monoclinic ZnGa₅Al₆ in C2/m was studied in DFT-r2SCAN, where its ε2 at 0.5 eV excluding the intraband (Drude) term equals 141, its ε2 at 0.75 eV excluding the intraband (Drude) term equals 70, its ε2 at 1 eV excluding the intraband (Drude) term equals 61, its ε2 at 1.25 eV excluding the intraband (Drude) term equals 57, its ε2 at 1.5 eV excluding the intraband (Drude) term equals 50 and its ε2 at 2 eV excluding the intraband (Drude) term equals 18.
monoclinic AgScSeS in Cm was studied in DFT-HSE06, where its calculated smallest valence-to-conduction band separation at the same k-point equals 2.48 eV and its calculated energy gap including spin-orbit interaction equals 1.61 eV.
tetragonal CoNi₂Pt in I4̄m2 was studied in DFT-r2SCAN, where its average atomic basin volume of cobalt from Bader analysis equals 10.1 Å^3, its average atomic basin volume of nickel from Bader analysis equals 10.4 Å^3 and its average atomic basin volume of platinum from Bader analysis equals 16.9 Å^3.
tetragonal Ti₆CSb₂ in I4/mmm was studied in DFT-r2SCAN, where its atomic volume equals 16.2 Å³/atom.